When an O atom (bonded to 1 In and 2 Ga; to 1 In and 3 Ga without the defect; 3.62 Å from the defect) at an O vacancy (charge 0; the missing O was bonded to 2 In and 1 Ga; nearest metals Ga at 1.4 Å, In at 2.1 Å, In at 2.5 Å, Ga at 2.9 Å and Ga at 3.3 Å) in indium gallium oxide (amorphous, 1 In per 2 Ga) is calculated with DFT-r2SCAN (remark: such values missed their lab check; a learned potential made the glass), the quadrupole coupling C_Q of ¹⁷O is 5.71 MHz and the field-gradient asymmetry η is 0.63.
We ran DFT-HSE06 on Pd on Al's site in wurtzite AlN (P63mc) (charge -2, spin 1/2, about Cs symmetry, nucleus: N with 3 Al at 1.82 Å and 1 Pd at 2.15 Å, 2.15 Å from the atom with the most spin) and found that its net p spin on the atom (in its PAW sphere) is 0.064 electrons.